With DFT-r2SCAN, we obtain for FeNi₃ [I4/mmm, #139] a net magnetization of 1.3 μ_B/atom. In experiments on Fe0.25Ni0.75 (Pm-3m), the saturation moment per atom is 1.22 μB (single crystal, 300 K, atomically ordered, volume magnetization). Calculations on Zr₄CrN₅ [R3̄m, #166] with DFT-r2SCAN yield a net magnetization of 0.2 μ_B/atom. Calculations on Y₂MnS₄ [Fd3̄m, #227] with HSEsol yield a net magnetization of 0.7 μ_B/atom. Calculations on Ni₃Pt₄Cu [P4/mmm, #123] (under uniaxial strain of +3% in the [001] direction) with DFT-r2SCAN yield a net magnetization of 0.5 μ_B/atom. Calculations on double perovskite Sr₂NiWO₆ [I4/m, #87] (under uniaxial strain of -1% in the [001] direction) with vdW-DF-cx yield a net magnetization of 0.2 μ_B/atom. With DFT-r2SCAN, we obtain for Pd2Co3In3 [P-62m] a net magnetization of 0.6 μ_B/atom. Calculations on MgY2Ni9 [R3m] (+0.75% biaxial strain in the (10-10) plane) with DFT-HSE06 yield a net magnetization of 0.3 μ_B/atom. Calculations on LaCo₄B [P6/mmm, #191] (FM ordering) with DFT-PBEsol yield a net magnetization of 0.6 μ_B/atom. As measured, LaCo4B (CeCo4B type, P6/mmm) has a saturation moment per atom of 0.533 μB. With DFT-PBEsol, we obtain for EuCa₆ [R3̄, #148] a net magnetization of 1.1 μ_B/atom. With DFT-HSE06, we obtain for MnVB₆ [Cm, #8] a net magnetization of 0.2 μ_B/atom. With WC, we obtain for CuMnGaS₃ [P1, #1] (↑↑↓↓ spin order) a net magnetization of 0.0 μ_B/atom. With DFT (LDA), we obtain for double perovskite Sr₂CrSbO₆ [C2/m, #12] (spin spiral, turn angle 120°) a net magnetization of 0.0 μ_B/atom. Calculations on VTiNbS₆ [Cm, #8] (under uniaxial strain of -0.75% in the [010] direction) with r2SCAN+D3(BJ) yield a net magnetization of 0.2 μ_B/atom. Calculations on BaAg₂VTeS₂Se [P1, #1] with EV93 yield a net magnetization of 0.1 μ_B/atom. With DFT-HSE06, we obtain for Zr2MnIr2RuAl2 [P-4m2] a net magnetization of 0.6 μ_B/atom. Calculations on CrRh₂Te₄ [C2/m, #12] with v2-sregTM yield a net magnetization of 0.5 μ_B/atom. With DFT-r2SCAN, we obtain for Co₆IrPt [P4/mmm, #123] a net magnetization of 1.6 μ_B/atom. With DFT-r2SCAN, we obtain for Fe5Co2Ni [F222] a net magnetization of 2.2 μ_B/atom. With LDA+SOC, we obtain for NpPd₂Ge₂ [I4/mmm, #139] a net magnetization of 0.6 μ_B/atom. With DFT-PBEsol, we obtain for MnFe3B4 [Cm] a net magnetization of 0.7 μ_B/atom. Calculations on MoO₂ [Pa3̄, #205] with r2SCAN-L yield a net magnetization of 0.7 μ_B/atom. Calculations on MnCr2Co3 [C2/m] (on the lattice of MnPt2Co3) with HISS (remark: doubtful: the cell isn't fully relaxed) yield a net magnetization of 3.1 μ_B/atom. With DFT-HSE06, we obtain for LaV₂O₆ [C2/m, #12] (ε_biax = +3% in the (010) plane) a net magnetization of 0.1 μ_B/atom. Calculations on C14H22CuN4 [P-1] (at 0.5 GPa) with rVV10 (remark: doubtful: the cell isn't fully relaxed) yield a net magnetization of 0.0 μ_B/atom.